Computed values

Compound, Case, Method, Remark, NQCC C_Q for ¹⁷O [MHz], EFG asymmetry parameter η
amorphous-phase InGaZnO4, "O atom (bonded to 2 In and 1 Ga; 3.86 Å from the defect) at interstitial H (charge +1; as a hydroxyl; nearest metals In at 2.6 Å, In at 2.7 Å, Ga at 3.0 Å, Ga at 3.0 Å and Zn at 3.4 Å)", r²SCAN, such values missed their lab check; a learned potential made the glass, 5.40, 0.26